We ran transition-state theory on r2SCAN+rVV10 (no better than guessing on published processes) on the initial uptake of bis(ethylbenzene)molybdenum with no inhibitor on bare Mo(110) compared with amorphous Si3N4 with 4.3 F and 4.3 NH per nm² (precursor pressure at the surface 10 Pa) (remark: this method missed its lab check on sticking probabilities; first steps on ideal surfaces, not a film's selectivity; one patch of a glass that a learned potential made; the slab has a lower form; this approach missed its lab check on selectivity; uptake on Mo(110) may be too high; uptake on fluorinated Si3N4 is rough) and found that its log10 of the uptake rate on Mo(110) over that on fluorinated Si3N4 (150 °C) is 20.8, its log10 of the uptake rate on Mo(110) over that on fluorinated Si3N4 (250 °C) is 18.2 and its log10 of the uptake rate on Mo(110) over that on fluorinated Si3N4 (350 °C) is 16.3.
We ran r2SCAN+rVV10 on the reaction Ru(EtCp)2 → Ru(EtCp)* + EtCp* (Ru(EtCp)2 = bis(ethylcyclopentadienyl)ruthenium) at a full inhibitor layer of butanethiol (bound by BuSH → C4H9S* + ½ H2; 7.0 per nm²) on clean Rh(111) surface (surface cell area 0.99 nm²) (remark: not checked against measurements; a surface atom is drawn up, over an unknown barrier; r2SCAN+rVV10's magnetism here may be an artefact; the top may be a constrained point on the way into the layer) and found that its transition-state energy (relative to the separated reactants) is 4.58 eV and its shift of the transition-state energy by the inhibitor (inhibited less uninhibited surface, each at its best site) is 7.08 eV.
When the reaction Mo(cht)(CO)2* + H2 → Mo(cht)(CO)(H2)* + CO on amorphous Ta2O5 with 4.7 OH per nm², carrying the product of Mo(cht)(CO)3 → Mo(cht)(CO)2* + CO (1.27 nm² cell, gas at 10 Pa) is calculated with transition-state theory on rev-vdW-DF2//r2SCAN+rVV10 (remark: not checked against measurements; one patch of a glass that a learned potential made; the ligand could probably leave far faster unaided; the slab has a lower form; with estimated vibrations), the log10 of the rate constant of the reaction from the adsorbed state in s⁻¹ (250 °C) is -2.5.
We ran HSE06-D3(BJ)//r2SCAN+rVV10 on tetrakis(dimethylamido)hafnium adsorbed on a full inhibitor layer of dichlorodimethylsilane (bound by SiMe2Cl2 + H* → SiC2H6Cl* + HCl; 3.3 per nm²), less one molecule per cell, on amorphous HfO2 film surface with an areal OH density of 6.7/nm² (surface cell area 1.19 nm²) (remark: not checked against measurements; one patch of a glass that a learned potential made) and found that its molecular adsorption energy (negative if bound) is -0.87 eV.
When the reaction MoOCl3* + H2 → MoHCl3(OH)* on amorphous MoO3 with 4.1 OH per nm² (a model of molybdenum's native oxide), carrying the product of MoOCl4 → MoOCl3* + Cl* (1.46 nm² slab cell, gas phase at 10 Pa) is calculated with transition-state theory on HSE06-D3(BJ)//r2SCAN+rVV10 (remark: not checked against measurements; one patch of a glass that a learned potential made; the precursor's own reaction is doubtful; with estimated vibrations), the log10 of the rate constant of the reaction from the adsorbed state in s⁻¹ (250 °C) is -13.1.
We ran RPBE//r2SCAN+rVV10 on a full inhibitor layer of 2,2,6,6-tetramethyl-3,5-heptanedione (enol) (bound by Hthd → C11H19O2* + ½ H2) on bare TiN(100) (1.78 nm² cell, 1.7 molecules per nm²) (remark: r2SCAN+rVV10 missed its lab check on layers' densities and losses) and found that its mean reaction energy per molecule is -0.17 eV.
When the reaction MoOCl4 → MoCl4* + O* on clean NiAl(110) surface (surface cell area 0.92 nm²) is calculated with rev-vdW-DF2//r2SCAN+rVV10 (remark: not checked against measurements), the reaction energy (from the separated reactants to the adsorbed products) is -2.93 eV.
When H2 adsorbed on Si(100)-(2×1), with one H on each dimer atom, carrying the product of Si-H* + Ru(tmm)(CO)3 → Si-Ru(CO)3(tmm·H)* (surface cell area 1.18 nm²) is calculated with rev-vdW-DF2//r2SCAN+rVV10 (remark: not checked against measurements; the precursor's own reaction is doubtful), the molecular adsorption energy (negative if bound) is -0.04 eV.